Simulation summary

Q: What does r2SCAN give for ZrTi2CuO (I4/mcm)?
A: The electronic density of states near the Fermi level (within about 0.2 eV) is 0.845 states/eV per atom.

Q: What does LDA give for YAgS2 (C2/m) (remark: doubtful)?
A: The electron band mass is 0.79 mₑ.

Task: estimate the PBEsol+SOC result for CuCdO2 (I-42d, No. 122).
Answer: electronic density of states near the Fermi level (within about 0.2 eV) 0.544 states/eV per atom, maximum local spin moment 0.533 Bohr magnetons and largest absolute orbital contribution to an atom's magnetic moment 0.077 Bohr magnetons

Q: What does rSCAN give for PtSr2Ge (Amm2, No. 38) (remark: doubtful: it includes the strain energy of another functional's geometry)?
A: The formation enthalpy is -0.80 eV atom⁻¹.